hybrid DFT (HSE06) gives Cu<sub>4</sub>B<sub>4</sub>TeSe<sub>7</sub> (space group No. 1) a calculated minimum direct energy gap of 2.73 eV, a calculated band gap including spin-orbit coupling of 2.41 eV, a density of 5.76 g cm⁻³ and a ΔE vs. competing phases of 38 meV per atom. hybrid DFT (HSE06) predicts that ZnHf<sub>2</sub>Zr<sub>3</sub>Ta<sub>2</sub>O<sub>16</sub> (space group No. 2) has a calculated minimum direct energy gap of 4.76 eV.